First-principles data

According to PBEsol, a single Cu adatom on the Cu_0.75Ti_0.25 surface alloy on Cu(100) (alloyed in the top layer only) (remark: not checked against measurements; the added element's arrangement is assumed) has a minimum activation energy for surface diffusion by hopping of 0.661 eV and an exchange diffusion barrier with a surface atom of 0.288 eV.

At the RPBE level, a single W adatom on one layer of pseudomorphic Nb on W(110) (remark: not checked against measurements; functionals disagree on its spin; the added element's arrangement is assumed) shows a minimum activation energy for surface diffusion by hopping of 0.433 eV.